Computed values

Formula	Symmetry	Case	Functional	Result
YZrF₆ (yttrium zirconium fluoride)	Fm3̄m	uniaxial ε_[110] = +1.5%, ε⊥ = 0	r2SCAN	mean distance to the closest neighbouring atom 2.116 Å; shortest center-to-vertex distance in the Zr coordination polyhedron 2.098 Å; longest Zr bond length in the first coordination shell 2.113 Å
IrPt2Ag	Pmmm	on the lattice of IrPt2Cu	PBEsol	mean distance to the closest neighbouring atom 2.650 Å; average distance from the Ag site to its 12 nearest neighbors 2.716 Å
Pb₃Sn₂S₂Se₃	R3m	-1.5% biaxial strain in (112̄0), no Poisson relaxation	r2SCAN	mean distance to the closest neighbouring atom 2.950 Å; shortest center-to-vertex distance in the Se coordination polyhedron 2.972 Å; longest Se bond length in the first coordination shell 3.069 Å
Hf₂SiC	P6₃/mmc	same cell size and shape as Hf₂SiN	r2SCAN	mean distance to the closest neighbouring atom 2.373 Å; average distance from the C site to its 6 nearest neighbors 2.245 Å
Hf₂ZrMoC₄ (hafnium zirconium molybdenum carbide)	Pmmm	same cell size and shape as Ti₂ZrMoC₄	r2SCAN	mean distance to the closest neighbouring atom 2.193 Å; average distance from the Hf site to its 6 nearest neighbors 2.216 Å
SnSi3	Pmma	-3% uniaxial strain along [001], other dimensions held	r2SCAN	mean distance to the closest neighbouring atom 2.406 Å; shortest center-to-vertex distance in the Si coordination polyhedron 2.365 Å; longest Si bond length in the first coordination shell 2.526 Å
intermetallic Pd₉Al₂Cd	P3̄m1	same cell size and shape as Pd₉CdIn₂	r2SCAN	mean distance to the closest neighbouring atom 2.779 Å; average distance from the Al site to its 12 nearest neighbors 2.812 Å
MgMoN₂ (magnesium molybdenum nitride)	P6₃/mmc	+3% biaxial strain in (0001), no Poisson relaxation	PBEsol	mean distance to the closest neighbouring atom 2.154 Å; shortest center-to-vertex distance in the N coordination polyhedron 2.141 Å; longest N bond length in the first coordination shell 2.192 Å
intermetallic CdSn	Pm3̄m	same cell size and shape as InSn	r2SCAN	mean distance to the closest neighbouring atom 3.274 Å; average distance from the Cd site to its 8 nearest neighbors 3.274 Å
HgAl₄As₄S	R3m	same cell size and shape as HgGa₄As₄S	r2SCAN	mean distance to the closest neighbouring atom 2.425 Å; average distance from the Al site to its 4 nearest neighbors 2.447 Å
HfNb₃Si₂C₆	P3m1	same cell size and shape as HfTi₃Si₂C₆	r2SCAN	mean distance to the closest neighbouring atom 1.960 Å; average distance from the Nb site to its 4 nearest neighbors 2.047 Å
BiSeCl	P63mc	on the lattice of BiTeCl	rev-vdW-DF2	mean distance to the closest neighbouring atom 2.922 Å; average distance from the Se site to its 3 nearest neighbors 2.893 Å
Co₂Ni₄In₂BC	I4/mmm	same cell size and shape as Ir₂Ni₄In₂BC	r2SCAN	mean distance to the closest neighbouring atom 2.118 Å; average distance from the Co site to its 2 nearest neighbors 2.018 Å
RuMo₃CN	Imm2	same cell size and shape as TiMo₃CN	r2SCAN	mean distance to the closest neighbouring atom 2.048 Å; average distance from the Ru site to its 3 nearest neighbors 2.104 Å
Ta₃Mo₃Sb₂ (tantalum molybdenum antimonide)	R32	same cell size and shape as V₃Mo₃Sb₂	r2SCAN	mean distance to the closest neighbouring atom 2.565 Å; average distance from the Ta site to its 14 nearest neighbors 2.902 Å
intermetallic Ba₂Pd₃	Immm	same cell size and shape as Sr₂Pd₃	PBEsol	mean distance to the closest neighbouring atom 2.833 Å; average distance from the Ba site to its 15 nearest neighbors 3.393 Å
Li2H6PtO6	P-3	-2.25% biaxial strain in the (0001) plane, other dimensions held	HSE06+D3	mean distance to the closest neighbouring atom 1.177 Å; shortest center-to-vertex distance in the H coordination polyhedron 0.973 Å; longest H bond length in the first coordination shell 0.973 Å
LuCoIrGe₂ (lutetium cobalt iridium germanide)	I4̄m2	same cell size and shape as LaCoIrGe₂	PBEsol	mean distance to the closest neighbouring atom 2.578 Å; average distance from the Lu site to its 16 nearest neighbors 3.248 Å
Zn₇S₃Te₄	Imm2	sheared by +3% between the [001] and [100] axes	HSE06	mean distance to the closest neighbouring atom 2.466 Å; shortest center-to-vertex distance in the S coordination polyhedron 2.352 Å; longest S bond length in the first coordination shell 2.494 Å
CaZnSi	C2/m	on the lattice of CaZnAl	r2SCAN	mean distance to the closest neighbouring atom 2.734 Å; average distance from the Si site to its 4 nearest neighbors 2.626 Å
La3PS2	Immm	on the lattice of Y3PS2	PBEsol	mean distance to the closest neighbouring atom 2.751 Å; average distance from the La site to its 6 nearest neighbors 2.756 Å
MgLaGe₂ (magnesium lanthanum germanide)	P4/mmm	same cell size and shape as MgLaSn₂	r2SCAN	mean distance to the closest neighbouring atom 3.332 Å; average distance from the Ge site to its 12 nearest neighbors 3.372 Å
Ba₂SrAl₂As₄ (barium strontium aluminum arsenide)	C2/m	same cell size and shape as Ba₂CaAl₂As₄	r2SCAN	mean distance to the closest neighbouring atom 2.692 Å; average distance from the Sr site to its 10 nearest neighbors 3.263 Å
TiMoCN	I4̄m2	same cell size and shape as TiNbCN	r2SCAN	mean distance to the closest neighbouring atom 2.154 Å; average distance from the Mo site to its 6 nearest neighbors 2.197 Å